Simulation summary

Li<sub>3</sub>Al<sub>3</sub>B<sub>4</sub>O<sub>12</sub> (space group I-43d), element: Li / a learned potential, harmonic, on a structure that the potential relaxed and DFT didn't / lowest optical phonon at Γ (negative if imaginary) by a learned potential 73 cm⁻¹ / highest phonon at Γ without the LO shift by a learned potential 1431 cm⁻¹ / lowest phonon among the waves that double the cell (negative if imaginary) by a learned potential 56 cm⁻¹ / most imaginary phonon (negative, or 0 if there is none) by a learned potential 0 cm⁻¹ / top of the phonon spectrum by a learned potential 1431 cm⁻¹ / mean phonon frequency by a learned potential 574 cm⁻¹